DFT results

Within DFT-LDA, Ga11GeSe6S6 (space group P31m) (close pair) is found to have a calculated maximum gap around the Fermi energy of 0.636 eV and a calculated gap between the highest occupied and lowest unoccupied levels of 0.636 eV.

Within HSE06 hybrid DFT, substitutional Te on the I site (Te_{I}) in rhombohedral Ca2BiI (space group R-3m, No. 166) (1 out of 7) is found to have a calculated maximum gap around the Fermi energy of 1.413 eV and a calculated gap between the highest occupied and lowest unoccupied levels of 0.000 eV.

Within HSE06 hybrid DFT, substitutional Br on the Se site (Br_{Se}) (site 2 of 3) in monoclinic Zn6S2Se3Te (space group Cm, No. 8) (1 out of 9) is found to have a calculated maximum gap around the Fermi energy of 1.990 eV and a calculated gap between the highest occupied and lowest unoccupied levels of 0.000 eV.

Within DD-r²SCANH, hexagonal KPbP (space group P63mc, No. 186) is found to have a calculated maximum gap around the Fermi energy of 1.053 eV and a calculated gap between the highest occupied and lowest unoccupied levels of 1.053 eV.

stannite Cu2ZnGeS4 (space group I-42m) was studied in BLYP, where its calculated maximum gap around the Fermi energy equals 0.648 eV and its calculated gap between the highest occupied and lowest unoccupied levels equals 0.648 eV. Measurements on it find a band gap of 2.25 eV (stannite, 300 K, direct).

Within HSE06 hybrid DFT, Zr substituting for Ta in Li2TaBiO6 (space group R3) (1 in 7) (remark: doubtful: the cells may be in different spin or electronic states, so their differences needn't come from the stated change) is found to have a calculated maximum gap around the Fermi energy of 2.766 eV, a calculated gap between the highest occupied and lowest unoccupied levels of 0.186 eV and a maximum site-projected spin moment of 0.197 Bohr magnetons.

triclinic CaTl2HgF6 (space group P1, No. 1) was studied in HSE06 hybrid DFT, where its calculated maximum gap around the Fermi energy equals 4.522 eV and its calculated gap between the highest occupied and lowest unoccupied levels equals 4.522 eV.

Substitutional As on the S site (As_{S}) in triclinic InHS (space group P-1, No. 2) (1 out of 8) was studied in DD-PBE0, where its calculated maximum gap around the Fermi energy equals 1.109 eV, its calculated gap between the highest occupied and lowest unoccupied levels equals 1.054 eV, its total spin magnetic moment of the cell equals 1 Bohr magnetons and its maximum site-projected spin moment equals 0.333 Bohr magnetons.

GeSi7 (space group P-4m2) was studied in DFT-LDA, where its calculated maximum gap around the Fermi energy equals 0.517 eV and its calculated gap between the highest occupied and lowest unoccupied levels equals 0.517 eV.

A sheet of HfTiPt2Se8 was studied in AM05, where its calculated maximum gap around the Fermi energy equals 0.804 eV and its calculated gap between the highest occupied and lowest unoccupied levels equals 0.804 eV.

Within HSE06 hybrid DFT, a neutral interstitial H atom (H_{i}) in orthorhombic FrTl2F7 (space group Cmmm, No. 65) (simulation box of 30 atoms) is found to have a calculated maximum gap around the Fermi energy of 2.417 eV, a calculated gap between the highest occupied and lowest unoccupied levels of 2.417 eV, a total spin magnetic moment of the cell of 1 Bohr magnetons and a maximum site-projected spin moment of 0.813 Bohr magnetons.

monoclinic Ga6AlN7 (space group Cm, No. 8) was studied in HISS, where its calculated maximum gap around the Fermi energy equals 4.172 eV and its calculated gap between the highest occupied and lowest unoccupied levels equals 4.172 eV.

A neutral O vacancy defect (Vac_{O}) (next to 1 Cd, 2 Mg and 3 Zn) in monoclinic MgCdZn2O4 (space group P2/m, No. 10) (simulation box of 32 atoms) was studied in HSE06 hybrid DFT, where its calculated maximum gap around the Fermi energy equals 2.062 eV and its calculated gap between the highest occupied and lowest unoccupied levels equals 2.062 eV.

Within TPSSh, a neutral O vacancy defect (Vac_{O}) (site 1 of 12) in monoclinic CdGa5Al5O16 (space group Cm, No. 8) (simulation box of 27 atoms) is found to have a calculated maximum gap around the Fermi energy of 2.423 eV and a calculated gap between the highest occupied and lowest unoccupied levels of 2.423 eV.

A neutral Se vacancy in BeZn3S2Se2 (space group Cmm2) (32-atom cell) was studied in GW (G0W0@HSE06), where its calculated maximum gap around the Fermi energy equals 3.577 eV and its calculated gap between the highest occupied and lowest unoccupied levels equals 3.577 eV.

N substituting for O (site 2 of 5) in Y2VO5 (space group C2/c) (1 in 20) was studied in HISS, where its calculated maximum gap around the Fermi energy equals 4.019 eV, its calculated gap between the highest occupied and lowest unoccupied levels equals 4.019 eV, its total spin magnetic moment of the cell equals 3 Bohr magnetons and its maximum site-projected spin moment equals 0.784 Bohr magnetons.